Calculated properties

## V₃Tc₂O₁₀ (P4₂/mnm)
r²SCAN+U results
magnetic moment: 0.00 μB/atom

## Zr6Ta2WTc7C8 (Pmm2)
r2SCAN results
magnetic moment: 0.00 μB/atom